CoRh (space group No. 227)
functional: SevenNet-l3i5 (machine-learned potential)
bulk modulus: 166 GPa

Hf$_{2}$O$_{8}$TiV (space group No. 12)
functional: PET-OMat-S (machine-learned potential)
bulk modulus: 212 GPa

AlInPSb (space group No. 160), using the InGaPSb cell parameters
functional: PBE
bulk modulus: 53 GPa

GaN$_{2}$Y (space group No. 187)
functional: PBE
bulk modulus: 122 GPa

CSi$_{6}$Sn (space group No. 160)
functional: GFN1-xTB (tight binding)
bulk modulus: 98 GPa

Cd$_{2}$Mg$_{2}$Se$_{3}$Te (space group No. 156)
functional: SevenNet-0 (machine-learned potential)
bulk modulus: 42 GPa

C$_{5}$NbSi$_{4}$ (space group No. 44)
functional: MACE-MPA-0 (machine-learned potential)
bulk modulus: 194 GPa

CHf$_{3}$N$_{2}$ (space group No. 164)
functional: PET-OMAD-S (machine-learned potential)
bulk modulus: 252 GPa